- Ga$_{4}$Al$_{2}$N$_{3}$Sb$_{3}$ (No. 8): PET-MAD-S 1.6 (machine-learned potential) ΔH$_{f}$ -0.22 eV per atom
- WPt (No. 123): PBEsol ΔH$_{f}$ -0.21 eV per atom
- Ba$_{2}$BiSbS$_{6}$ (No. 225): PET-OMat-S (machine-learned potential) ΔH$_{f}$ -0.86 eV per atom
- YAl$_{4}$N$_{5}$ (No. 71): PET-OMAD-S (machine-learned potential) ΔH$_{f}$ -1.28 eV per atom
- δ-molybdenum mononitride (No. 186): SevenNet-0 (machine-learned potential) ΔH$_{f}$ -0.48 eV per atom; vs measured: MoN (phase not stated): formation enthalpy = -0.369 eV/atom
- monoclinic Mo₄SSeTe₆ (Pm): rev-vdW-DF2 ΔH$_{f}$ -0.38 eV per atom
- MnCoNi$_{6}$ (No. 12): PBEsol (remark: doubtful: it includes the strain energy of another functional's geometry) ΔH$_{f}$ -0.01 eV per atom
- Ti4SSe5Te2 (Pm): MACE-MPA-0 (machine-learned potential) (remark: doubtful: it includes the strain energy of another functional's geometry) ΔH$_{f}$ -0.93 eV per atom
- PbGe2C (P3m1): rev-vdW-DF2 ΔH$_{f}$ 0.52 eV per atom
- trigonal YLuAl₂O₆ (#164): optB88-vdW (remark: doubtful: it includes the strain energy of another functional's geometry) ΔH$_{f}$ -3.62 eV per atom
- Pb$_{3}$ZnSeTe$_{3}$ (No. 160): PBE ΔH$_{f}$ -0.33 eV per atom
- NaLaPb$_{2}$O$_{6}$ (No. 123): r²SCAN ΔH$_{f}$ -1.70 eV per atom
- PtMn (No. 123): PBEsol ΔH$_{f}$ -0.39 eV per atom
- LaVNbO$_{6}$ (No. 5): PBE+U ΔH$_{f}$ -3.19 eV per atom
- Ga$_{2}$SeS, 2D form: MACE-MPA-0 (machine-learned potential) ΔH$_{f}$ -0.55 eV per atom
- SnCdTiTe4 (R3m): vdW-DF-C09 (remark: doubtful: it includes the strain energy of another functional's geometry) ΔH$_{f}$ -0.34 eV per atom
- Zn$_{8}$S$_{5}$Se$_{3}$ (No. 156): PET-MAD-S 1.6 (machine-learned potential) ΔH$_{f}$ -0.95 eV per atom
- Sc$_{2}$LaAlO$_{6}$ (No. 146): PBE ΔH$_{f}$ -3.25 eV per atom
- WTiS$_{2}$Se$_{2}$ (No. 156): PW91 (remark: doubtful: it includes the strain energy of another functional's geometry) ΔH$_{f}$ -0.85 eV per atom
- SrBaTi$_{2}$O$_{6}$ (No. 38): PBE ΔH$_{f}$ -3.15 eV per atom
- PbHfO3 (P4mm): PBEsol ΔH$_{f}$ -2.65 eV per atom
- B$_{6}$N$_{5}$P (No. 155): r²SCAN (remark: doubtful: it includes the strain energy of another functional's geometry) ΔH$_{f}$ -0.88 eV per atom
- Sc$_{2}$InN$_{3}$ (No. 12), ordered C2/m structure with 44% unlike-atom pairs: PBEsol (remark: doubtful: it includes the strain energy of another functional's geometry) ΔH$_{f}$ -1.32 eV per atom
- trigonal Al₂GaInN₄ (P3m1): PET-OMat-S (machine-learned potential) ΔH$_{f}$ -0.77 eV per atom